{"formula": "Re single atom + 2 V_Se (adjacent, both top layer) in free-standing 1H-WSe₂ monolayer", "xc": "r2SCAN+rVV10", "remark": "this method missed its lab check", "binding energy at the most stable site, relative to the free atom (positive = bound) [eV]": 5.17, "energy of the transition state for crossing the sheet, with the free atom as zero [eV]": -3.55, "adsorption energy at the most stable site relative to bulk Re, negative if more stable than the bulk [eV]": 2.79, "transition-state energy for passing through the sheet, relative to bulk Re [eV]": 4.41, "ΔE at the most stable site, relative to an adatom on the defect-free sheet [eV]": -4.34, "relative energy of the pass-through transition state (zero: adatom on pristine sheet) [eV]": -2.73}
{"formula": "Ru", "sg": "P63/mmc", "case": "N-O pair (interstitial N and interstitial O), 96-site supercell, 4.14 Å apart, sharing no host neighbours, N beside 6 Ru, O beside 4 Ru", "xc": "r2SCAN", "remark": "not checked against measurements", "binding energy Eb (positive values indicate an attractive interaction) [eV]": 0.017}
{"formula": "single Sc atom on freestanding InSe monolayer with one Se vacancy in the top Se layer", "xc": "rev-vdW-DF2 on r2SCAN+rVV10 geometries", "remark": "the same calculation in r2SCAN+rVV10 missed its lab check; a lower state that displaces an atom of the sheet isn't counted", "binding energy at the most stable site, relative to the free atom (positive = bound) [eV]": 3.56, "ΔE at the most stable site, relative to an adatom on the defect-free sheet [eV]": -0.33}
{"formula": "Cu", "sg": "Fm-3m", "case": "Ta-P pair (Ta on Cu's site and P on Cu's site), 108-site supercell, 4.46 Å apart, on lattice sites 4.37 Å apart, sharing 2 host neighbours", "xc": "PBEsol on rescaled r2SCAN geometries", "remark": "the same calculation in r2SCAN missed its lab check on indium's pairs in Cu and Ag", "binding energy Eb (positive values indicate an attractive interaction) [eV]": 0.031}
{"formula": "Mo", "sg": "Im3̄m", "case": "W_Mo + C_i defect complex, 108-site supercell, pair separation 2.18 Å, 4 common host neighbors, C coordinated by 5 Mo", "xc": "RPBE on rescaled r2SCAN geometries", "remark": "not checked against measurements", "binding energy Eb (positive values indicate an attractive interaction) [eV]": -0.051}
{"formula": "one Sc atom on free-standing monolayer 1H-WSe2 with a vacancy of one W and all its six Se neighbours", "xc": "r2SCAN+rVV10", "remark": "this method missed its lab check; the empty opening is metastable", "binding energy at the most stable site, relative to the free atom (positive = bound) [eV]": 7.10, "energy of the transition state for crossing the sheet, with the free atom as zero [eV]": -6.90, "adsorption energy at the most stable site relative to bulk Sc, negative if more stable than the bulk [eV]": -2.90, "transition-state energy for passing through the sheet, relative to bulk Sc [eV]": -2.70, "ΔE at the most stable site, relative to an adatom on the defect-free sheet [eV]": -5.52, "relative energy of the pass-through transition state (zero: adatom on pristine sheet) [eV]": -5.32}
{"formula": "NiSi", "sg": "Pnma", "case": "C-N pair (C off-centre on a vacant Ni site and N off-centre on a vacant Ni site), MnP type structure, 96-site supercell, 3.17 Å apart, on lattice sites 3.34 Å apart, sharing 1 host neighbour, C beside 4 Si and 1 Ni, N beside 3 Si and 1 Ni", "xc": "r2SCAN", "remark": "not checked against measurements; may include binding to the vacancies beside the guests; the interaction reaches far, so further shells and periodic images may matter", "binding energy Eb (positive values indicate an attractive interaction) [eV]": -0.176}
{"formula": "one Cs atom on free-standing monolayer 1T-HfSe2 with one Se vacancy in the upper face", "xc": "rev-vdW-DF2 on r2SCAN+rVV10 geometries", "remark": "the same calculation in r2SCAN+rVV10 missed its lab check", "binding energy at the most stable site, relative to the free atom (positive = bound) [eV]": 2.52, "ΔE at the most stable site, relative to an adatom on the defect-free sheet [eV]": 0.18}
{"formula": "Co", "sg": "Fm3̄m", "case": "Ti_Co + N_i defect complex, 108-site supercell, pair separation 3.08 Å, 3 common host neighbors, N coordinated by 6 Co", "xc": "RPBE on rescaled r2SCAN geometries", "remark": "not checked against measurements", "binding energy Eb (positive values indicate an attractive interaction) [eV]": 0.090}
{"formula": "Pb single atom + V_S(top) + V_S(bottom), same column, in free-standing 1H-NbS₂ monolayer", "xc": "rev-vdW-DF2", "remark": "the same calculation in r2SCAN+rVV10 missed its lab check; a lower state that displaces an atom of the sheet isn't counted", "binding energy at the most stable site, relative to the free atom (positive = bound) [eV]": 4.04, "adsorption energy at the most stable site relative to bulk Pb, negative if more stable than the bulk [eV]": -0.89, "ΔE at the most stable site, relative to an adatom on the defect-free sheet [eV]": 0.10}
{"formula": "Al", "sg": "Fm3̄m", "case": "complex of substitutional Cu_Al with off-centre S_Al, separated by 2.34 Å, their lattice sites by 2.82 Å, no host atom adjacent to both, 4 Al around S, 108-site supercell", "xc": "RPBE on rescaled r2SCAN geometries", "remark": "the same calculation in r2SCAN missed its lab check on indium's pairs in Cu and Ag; may include binding to the vacancy beside S; may not be converged with the k-mesh", "binding energy Eb (positive values indicate an attractive interaction) [eV]": 0.052}
{"formula": "Ca single atom + V_Te(top) + V_Te(bottom), same column, in free-standing 1H-MoTe₂ monolayer", "xc": "r2SCAN+rVV10", "remark": "this method missed its lab check", "binding energy at the most stable site, relative to the free atom (positive = bound) [eV]": 3.43, "energy of the transition state for crossing the sheet, with the free atom as zero [eV]": -2.39, "adsorption energy at the most stable site relative to bulk Ca, negative if more stable than the bulk [eV]": -1.19, "transition-state energy for passing through the sheet, relative to bulk Ca [eV]": -0.16, "ΔE at the most stable site, relative to an adatom on the defect-free sheet [eV]": -2.03, "relative energy of the pass-through transition state (zero: adatom on pristine sheet) [eV]": -1.00}